α-cristobalite SiO₂(101) with single silanols (one OH per surface Si) at 4.9 per nm², reaction O-MoCl4* + H2O2 → O-MoCl3(OOH)* + HCl (co-reactant's ligand exchange; following O-H* + MoCl5 → O-MoCl4* + HCl; the grafted Mo is bonded to one O of the surface), in-plane supercell area 1.63 nm²
functional: r²SCAN+rVV10
remark: not checked against measurements
adsorption energy before reaction (negative if bound): -1.15 eV
reaction energy (from the separated reactants to the separated products, at the best site found): -0.43 eV

Si(100)-(2×1):F with one F on each dimer atom, etch step (*Si)2(*SiF)SiF + HF(g) → (*Si)2SiF2 + *SiHF (HF breaking the Si-Si dimer bond), 1.18 nm² slab cell
functional: r²SCAN+rVV10
remark: not checked against measurements
adsorption energy before reaction (negative if bound): -0.42 eV

β-phase Si₃N₄ (0001) surface functionalized with NH₂ at 6.0 groups/nm² and NH at 6.0 groups/nm², etch step (*N)GeF3 + HF(g) → *NH + GeF4(g) (HF breaking the last Ge-N back bond; once the site has reacted with 2 HF; Ge in place of the reacting Si atom; the site also has a dative bond to *NH; the site also has a dative bond to *NH2), A_cell = 1.50 nm²
functional: RPBE//r²SCAN+rVV10
remark: not checked against measurements; the reference surface relaxed to a lower form
adsorption energy before reaction (negative if bound): -0.33 eV

Ge(111), with one H on each top Ge atom, etch step (*Ge)3GeCl + H2O(g) → (*Ge)2GeCl(OH) + *GeH (H2O breaking the Ge-Ge back bond), 1.25 nm² cell
functional: rev-vdW-DF2//r²SCAN+rVV10
remark: not checked against measurements
adsorption energy before reaction (negative if bound): -0.20 eV
reaction energy (from the separated reactants to the product): 0.83 eV

unmodified α-Al₂O₃(0001) surface, etch step SF6(g) → 3 F (each on 1 Al) + SF3 (near the surface, with no covalent bond to it), where the SF3 is held as a cation (SF6 breaking its S-F bond), 1.37 nm² slab cell
functional: HSE06-D3(BJ)//r²SCAN+rVV10
remark: not checked against measurements
adsorption energy before reaction (negative if bound): -0.42 eV
reaction energy (from the separated reactants to the product): -1.37 eV